vacuum-separated HfO2 (-101) slab containing 8 cation layers and constructed from the monoclinic structure (space group P21/c), with 1 HCl taken up on each face per 35 Å² cell / one-shot HSE06 on r2SCAN+rVV10 orbitals and geometries (remark: not checked against measurements) / surface energy γ (mean of both faces, relative to the crystal and free HCl at 0 K) 0.40 J m-2 / ΔE vs. bulk m-phase (P21/c) and free HCl at 0 K 109.2 meV per cation / ΔE per adsorbed HCl with respect to the clean film (negative when adsorption is favored) -2.315 eV
isolated slab with 6 metal-atom layers built from bulk P42/nmc Hf0.5Zr0.5O2 in the (001) orientation, indexed on a 3.6 × 3.6 × 5.2 Å cell, Hf and Zr in alternate planes, with 2 H2O taken up on each face per 26 Å² cell / HSE06 on r2SCAN+rVV10 geometries (remark: the same calculation in r2SCAN+rVV10 missed its lab check; it may have no barrier to the lower form; only metastable) / surface energy γ (mean of both faces, relative to the crystal and free H2O at 0 K) -0.06 J m-2 / ΔE per adsorbed H2O with respect to the clean film (negative when adsorption is favored) -1.090 eV
vacuum-separated ZrO2 (001) slab containing 2 cation layers and constructed from the monoclinic structure (space group P21/c), with 2 H2O taken up on each face per 27 Å² cell / r2SCAN+rVV10 (remark: this method missed its lab check) / surface energy γ (mean of both faces, relative to the crystal and free H2O at 0 K) -0.06 J m-2 / ΔE per adsorbed H2O with respect to the clean film (negative when adsorption is favored) -1.746 eV